zircon-type CaCrO4(101) on cubic InP(100) | r²SCAN+rVV10 with HSE06 band edges | valence offset (film less substrate): -3.06 eV | conduction offset (film less substrate): -0.884 eV
cubic LaPb3(100)/cubic MgAg(100) junction | r²SCAN+rVV10 | work of separation: 1.69 J/m² | shortest distance across: 2.78 Å | contact potential: -0.878 eV
hexagonal PtSn(10-10)/tetragonal SnO(001) junction | r²SCAN+rVV10 (remark: this method failed a lab check: work of separation) | work of separation: 0.465 J/m²
tetragonal HfO2(100) on tetragonal AlInAs2(100) [zincblende (110)] | r²SCAN+rVV10 with HSE06 band edges | valence offset (film less substrate): -4.03 eV | conduction offset (film less substrate): 0.874 eV
monoclinic Ir4Si5(001)/monoclinic YTaO4(010) junction | r²SCAN+rVV10 (remark: this method failed a lab check: work of separation) | work of separation: 1.26 J/m²
half-Heusler YPtSb(110)/tetragonal CuInS2(110) junction | r²SCAN+rVV10 | work of separation: 1.24 J/m² | shortest distance across: 2.56 Å | interface dipole: -1.04 eV
tetragonal WSi2(001)/cubic NaF(100) junction | r²SCAN+rVV10 | shortest distance across: 2.76 Å | interface dipole: 1.45 eV
tetragonal SrHBr(001)/orthorhombic Rb2S5(001) junction | r²SCAN+rVV10 | work of separation: 0.212 J/m² | shortest distance across: 3.18 Å | interface dipole: 0.519 eV
orthorhombic CdBeS2 [Pna21, no. 33] | HSE06 with spin-orbit coupling where it matters, at 300 K | density-of-states mass of the holes in HSE06: 1.08 mₑ
marcasite-type NiSb2(010)/orthorhombic BaCu2Se2(001) junction | r²SCAN+rVV10 | shortest distance across: 2.46 Å | interface dipole: -0.494 eV
1L-MoTe2/1L-GaS | r²SCAN+rVV10 | binding energy: 14.4 meV/Å² | spacing: 3.73 Å | interface dipole: 0.0280 eV
α-Al(110)/trigonal ZrTe2(0001) junction | r²SCAN+rVV10 | work of separation: 0.574 J/m² | shortest distance across: 2.77 Å | contact potential: -0.909 eV